[r²SCAN with HSE06 band edges] ordered MgSn0.5Si0.5P2 [#82], substitutional Al impurity at the Si site (Al_Si) (remark: further charges may be stable): acceptor level (-/0) above Ev = 0.38 eV, acceptor level (-/0) below Ec = 1.96 eV
[hybrid DFT (HSE06)] ordered Hf0.5Zr0.5O2 [#7], substitutional Ga impurity at the Hf site (Ga_Hf), ordered arrangement of the alloy atoms (remark: the host may rearrange around Ga_Hf(+1)): donor level (0/+) above Ev = 0.55 eV, donor level (0/+) below Ec = 5.04 eV